formula, symmetry, functional, remark, result
C14H10Cl2Fe2O4Si, "C2/c, monoclinic", r2SCAN with spin–orbit coupling, -, valence-band spin splitting 0.00 meV; linear spin-splitting coefficient for holes 0.00 eV Å; spin-splitting energy ΔE (CB) 0.00 meV; coefficient α of the linear-in-k spin splitting in the conduction band 0.00 eV Å
Ca4Ag3Ge, "R-3m, rhombohedral", r²SCAN, "metallic, and in good metals electrons carry most of the heat", Pugh's ratio B/G 1.78; longitudinal speed of sound 4.02 km/s; transverse elastic wave velocity v_t 2.28 km/s; mean sound velocity v_m 2.53 km/s; T_D 259 K; κ_min 0.56 W m-1 K-1
La5Pt2Sn, I4/mcm, r²SCAN, -, K 52.7 GPa
ScZrCu10, "Pmmm, orthorhombic", r²SCAN, -, DOS at the Fermi level 0.73 per eV per atom